DFT results

rhombohedral LuAgSSe in R-3m by HSE => mean electron mass 0.25 m_e
monoclinic La2C2P4ClF in Pm by HSE => mean electron mass 0.50 m_e
tetragonal MgAlGaSnAs4 in I-4 by TM => mean electron mass 0.09 m_e
monoclinic CaPb2TeO6 in C2/m by r²SCAN => mean electron mass 0.41 m_e
monoclinic Li2LaYTe4 in P2/m by r²SCAN (remark: doubtful) => mean electron mass 0.44 m_e
tetragonal magnesium chromate(VI) in I41/amd by GGA-PBEsol => mean electron mass 1.45 m_e
trigonal zinc silicon nitride in P3m1 by mTASK => mean electron mass 0.26 m_e
monoclinic AsP3Te6 in Cm by mBEEF (remark: doubtful: the gap is so narrow that the bands may be inverted) => mean electron mass 0.19 m_e